Computed values

Crystal & System & Method & Remark & Result \\
\hline
a 4-layer stack of MoSe2 in AbA BcB CaC BcB stacking & sites lettered from the bottom, anions in capitals & DFT-LDA & not checked against measurements & perpendicular separation of neighbouring atomic planes across the gap between layers 1 and 2 from the bottom 3.039 angstrom; perpendicular separation of neighbouring atomic planes across the gap between layers 2 and 3 from the bottom 3.044 angstrom; perpendicular separation of neighbouring atomic planes across the gap between layers 3 and 4 from the bottom 3.040 angstrom \\
polar dissociation of an isolated SnCl3(NH2) molecule to SnCl3⁻ and NH2⁺ by electron impact & - & PBE0-D3(BJ)//ωB97X-D3(BJ) & not checked against measurements & thermochemical threshold at 0 K 9.99 eV \\